First-principles data

Crystal & Case & Functional & Remark & Binding energy of F relative to a free F atom (positive if bound), charge state 0 before and after binding [eV] & Binding energy relative to an isolated F atom with the Fermi level at the Si valence band maximum (positive = bound) [eV] & Binding energy Eb with respect to a free F atom (EF at Si mid-gap, Eb > 0 if bound) [eV] & Binding energy Eb with respect to a free F atom (EF at the Si CBM, Eb > 0 if bound) [eV] \\
\hline
Si dangling bond (backed by three O) with added F near the interface of nitrided SiO2 on Si(110) & 6.1 Å into the a-SiO2 from interface 1 & HSE06 & one site in one model; the site was built around H, so may be tight; a lower structure may be missing; not checked against measurements & 6.92 & 6.55 & 6.92 & 6.92 \\